Computed values

[rev-vdW-DF2] SiH3N(CH3)2 adsorbed on Ni-terminated δ-Ni2Si(100) (axes b < a < c) precovered with 22.9 Ni per nm², 1.05 nm² cell (remark: a pose with a barely broken bond is lower; an adsorbed state may be short-lived; it may split as it lands): shortest bond from adsorbate Si to surface Ni = 2.31 Å, shortest bond from adsorbate H to surface Ni = 1.51 Å, C-N bond length within the adsorbate = 1.45 Å, N-Si bond length within the adsorbate = 1.77 Å, longest Si-H bond length within the adsorbate = 1.82 Å